Simulation summary

formula  space group  system  method  remark  result
zinc oxide  P6_3mc  copper on the zinc sublattice at a threading edge dislocation with b = 1/3⟨11-20⟩, Burgers vector 1/3⟨11-20⟩, line along [0001], glide plane (1-100), core structure: 8 ring, one defect per 10.4 Å of line  HSE06 on r2SCAN geometries  not checked against measurements  most stable charge state (at the core, Fermi level at mid-gap) 0.00 e; most stable charge state (in the bulk, Fermi level at mid-gap) 0.00 e; transition level above the bulk valence band (+1/0, in the bulk) 0.07 eV
HF2⁻-mediated aqueous cleavage, with NH4⁺, of the Si-Si bond of SiH2-Si on a cage edge, in a ten-atom silicon cluster model capped with H mimicking a (100) face  -  with 3 extra water molecules treated explicitly, 1 mol L⁻¹ preassembled etchant, via an associative pathway  r2SCAN-D4/SMD//B3LYP-D4  this method missed its lab check; the change with temperature is unreliable; rough, as its top isn't a saddle; B3LYP-D4 and ωB97M-V disagree, so the saddle may be misplaced  log10 of the Eyring rate per bond in s⁻¹ (80 °C, 1 mol/L of preassociated etchant) -4.5
bilayer of SnSSe (S-Sn-Se from the bottom) on SnSSe (Se-Sn-S from the bottom) in AcB CbA stacking  -  sites labeled bottom to top, uppercase for anions and lowercase for cations  optB86b-vdW  not checked against measurements; sensitive to the choice of valence shells  interlayer spacing between the facing atomic planes 3.010 Å
amorphous ternary oxide containing indium and zinc in a mole ratio of 1 to 1  -  In atom (bonded to 5 O and 1 H; to 5 O without the defect; 2.08 Å from the defect) at an O vacancy with one H 3.4 Å away (charge -1; as H on metal; the missing O was bonded to 3 In and 1 Zn; the metals nearest to the vacant site are Zn at 1.6 Å, In at 1.9 Å, In at 1.9 Å, In at 2.8 Å and In at 3.4 Å)  r2SCAN  not checked against measurements; a learned potential made the glass; it may ionize in a larger cell; metals trap two of the electrons, and in HSE06 such forms are almost never as stable as charge +1; without the cell's charged background, about 0.2 eV higher per unit of positive charge; with the core hole its sign may differ  initial-state In 1s binding-energy shift (relative to its element's mean in the defect-free film) -0.09 eV; initial-state In 1s binding-energy shift (relative to the same atom without the defect) 0.04 eV
β-gallium oxide  -  Pb_Ga, charge 0, spin 1/2, on the Ga site with 6 O at a mean 2.00 Å, about Cs symmetry, nucleus: O with 2 Ga at 1.81 Å and 1 Pb at 2.19 Å, 2.19 Å from the atom with the most spin  r2SCAN on HSE06 geometries  this charge is never the stable one  quadrupole coupling eQVzz/h of ¹⁷O 6.33 MHz; net spin on the atom (in its Voronoi cell) 0.102 electrons
hafnium silicate  I4_1/amd  La_Hf-H_i complex, charge +1, spin 1/2, about C1 symmetry, nucleus: Hf with 8 O at 2.03 to 2.30 Å, 2.08 Å from the atom with the most spin  PBEsol on HSE06 geometries  the defect's images may have set the spin's place  net spin on the atom (in its Voronoi cell) -0.009 electrons
an extra Cd atom in amorphous Si3N4  -  charge +2, Fermi level at mid-gap, mean over cells' lowest sites  r2SCAN+rVV10 on r2SCAN geometries  not checked against measurements; a learned potential made the glass; the guest binds to a flaw of the glass in some cells  solution energy (against bulk Cd) 1.80 eV; solution energy (against a free Cd atom) 0.47 eV
CrF3(01-12) at its fivefold site  -  reaction Cr* + 3 F* + Hacac(g) → Cr vacancy + CrF2(acac)(g) + HF(g) at a top Cr atom (originally bonded to 5 F), 1.27 nm² cell  RPBE//r2SCAN+rVV10  r2SCAN+rVV10 missed its lab check on which materials etch; includes a rearrangement of the surface  overall reaction energy per atom removed 2.83 eV